Task: estimate the WC result for IrRu (space group P-6m2) ((10-10) in-plane biaxial strain of +1%, no out-of-plane cell relaxation).
Answer: density of states within about 0.2 eV of the Fermi level 0.901 states/eV per atom and mean Fermi velocity 5.461 10⁵ m/s

Task: estimate the DFT-PBE result for ordered Ge0.5Si0.5O2 (space group P-6m2).
Answer: lattice constant a 5.463 Å, lattice constant c 8.919 Å, density 2.373 g/cm³ and mean distance to the nearest neighbour 1.644 Å

Task: estimate the MACE-MPA-0 (machine-learned potential) result for B2 FeCo (space group Pm-3m).
Answer: energy relative to the CuPt type structure -117.3 meV/atom

Q: What does HSE06@PBE give for ordered MgS0.25Te0.75 (space group P-4m2) (+0.75% equibiaxial strain in (001))?
A: The theoretical smallest direct gap is 2.876 eV.